First-principles data

r2SCAN meta-GGA gives the (20-23) surface of NbCr2GaC2 [P63/mmc] a surface formation energy of 2.10 J m⁻².

r2SCAN meta-GGA gives Mn2GeO4 [Pnma] a mass density of 4.84 g cm⁻³, a ΔE vs. competing phases of 15 meV/atom and an E_coh of 5.00 eV per atom. As measured, it has a density of 4.79 g/cm³ (α, olivine type, X-ray density).

r2SCAN meta-GGA gives CrRuAl3 [P4/nmm] a mass density of 5.65 g cm⁻³, a ΔE vs. competing phases of 59 meV/atom, an E_coh of 4.61 eV per atom and an electronic density of states at the Fermi level N(E_F) of 0.13 per eV per atom.

r2SCAN meta-GGA gives Ge1 Li3 S2 [R-3m] a formation energy from the elements of -1.18 eV per atom.

r2SCAN+rVV10 predicts that BiIr2O7 [Pca21] has a mass density of 10.14 g cm⁻³, a ΔE vs. competing phases of 47 meV/atom, an E_coh of 4.69 eV per atom and an electronic density of states at the Fermi level N(E_F) of 0.44 per eV per atom.

DD-RSH-CAM with spin-orbit coupling gives InVO4 [P3121] a computed E_gap of 7.13 eV.

r2SCAN meta-GGA predicts that Cr2 Ga3 Si1 [Fmmm] has a formation energy from the elements of 0.02 eV per atom.

r2SCAN meta-GGA predicts that a (105)-oriented Au4 Pd2 V5 surface [I4/mmm] has a vacuum work function of 3.90 eV.

r2SCAN+U gives O4 Ta1 W1 [Pmn2_1] a formation energy from the elements of -2.48 eV per atom.

r2SCAN meta-GGA gives Ga1 Mn1 [Pmma] a mass density of 7.26 g cm⁻³, an E_coh of 3.21 eV per atom and an electronic density of states at the Fermi level N(E_F) of 0.468 per eV per atom.

r2SCAN meta-GGA gives Sc2MoN4 [P2/c] a computed smallest direct gap of 1.10 eV.

r2SCAN+rVV10 predicts that AgTiVO5 [Cc] has a computed E_gap of 1.85 eV.